First-principles data

DFT (r2SCAN) run on rock-salt ZrC in Fm3̄m, +3% biaxial strain in the (110) plane (remark: without LO-TO splitting) finished: highest zone-center phonon = 401 cm⁻¹; vs expt.: unstrained ZrC (Fm-3m): zone-centre TO phonon = 13 THz (zone-centre optical mode, TO and LO not distinguished)
DFT (r2SCAN) run on TaW₃Mo₄ in Pmmm (remark: without LO-TO splitting) finished: highest zone-center phonon = 270 cm⁻¹